underdense amorphous InGaZnO4 of density 4.75 g/cm³, metal with the most spin at an O vacancy (charge +1) / HSE06 on r2SCAN geometries (remark: not checked against measurements; a learned potential made the glass; this method's Ga and In couplings were 30 to 70% too small in two measured radicals; the isotropic part lacks core polarization; such forms are almost never the stable ones) / isotropic ⁶⁹Ga hyperfine coupling (mean over 11 sites where that is Ga): 1531 MHz / isotropic ⁶⁹Ga hyperfine coupling (lowest of 11 sites where that is Ga): 940 MHz / isotropic ⁶⁹Ga hyperfine coupling (highest of 11 sites where that is Ga): 3039 MHz / scatter (1σ) of the isotropic ⁶⁹Ga hyperfine coupling (over 11 sites where that is Ga): 697 MHz
amorphous Ga2O3, Ga atom (neighbours O at 1.87, 1.89, 1.92, 1.97 and 1.99 Å; nearest metal Ga at 2.90 Å; 4.7 Å from the defect) at an O vacancy (charge +1; the missing O was bonded to 3 Ga; nearest metals Ga at 1.7 Å, Ga at 2.1 Å, Ga at 2.4 Å, Ga at 3.2 Å and Ga at 3.4 Å) / LAK on r2SCAN geometries (remark: not checked against measurements; a learned potential made the glass; the isotropic part lacks core polarization; this form is never the stable one in HSE06) / isotropic hyperfine parameter for ⁶⁹Ga: 144 MHz / ⁶⁹Ga hyperfine tensor eigenvalue closest to zero: 140 MHz / ⁶⁹Ga hyperfine principal value (intermediate in magnitude): 140 MHz / largest-magnitude principal value of the ⁶⁹Ga hyperfine tensor: 153 MHz